First-principles data

formula, symmetry, method, result
tetragonal Sr2Rh4InSb3, "P-4m2, No. 115", DFT (r2SCAN), mean atoms-in-molecules (AIM) basin volume for Sr 18.6 Å3; mean atoms-in-molecules (AIM) basin volume for Rh 22.6 Å3; mean atoms-in-molecules (AIM) basin volume for In 19.9 Å3; mean atoms-in-molecules (AIM) basin volume for Sb 24.2 Å3
Fe(NO3)3·5H2O, P-1, hybrid DFT (HSE06), calculated Eg 3.4 eV
Ca2PtB10, Pbam, DFT (r2SCAN), L* 71; redness (a*) 1; CIELAB yellow-blue coordinate b* -2; chroma (C*ab) 3
triclinic Mg2Pd3Zn6, "P-1, No. 2", DFT (r2SCAN), "absorption cross section per particle volume (C_abs/V) for a small sphere immersed in water, 400 to 700 nm 19 μm²/μm³; absorption cross section per particle volume (C_abs/V) for a small sphere immersed in water, 700 to 1350 nm 3.5 μm²/μm³"
Y2IrCu3Ga4, P-4m2, DFT (r2SCAN), unscreened Drude plasma energy 4.55 eV; lowest principal unscreened plasma frequency 3.07 eV; lowest bulk plasmon energy 14.51 eV; plasmonic FOM (−Re ε/Im ε) at 633 nm 0.61; solar absorptivity of the opaque material 36 %; T_lum (film thickness 10 nm) 35 %
trigonal CaNdInBr6, "P-31c, No. 163", r2SCAN+rVV10, formation enthalpy -1.9 eV atom⁻¹
tetragonal Sr2ZnWO6, "I4/m, No. 87", DFT (r2SCAN), minimum W–O interatomic distance 1.92 Å; minimum Zn–O interatomic distance 2.08 Å; minimum Sr–O interatomic distance 2.59 Å
monoclinic C12H16N6O2, "C2/c, No. 15", r2SCAN + spin-orbit coupling, valence-band spin-splitting energy 0.00 meV; α (VB spin splitting) 0.00 eV Å; conduction-electron spin splitting 0.00 meV; conduction-band spin-splitting coefficient α 0.00 eV Å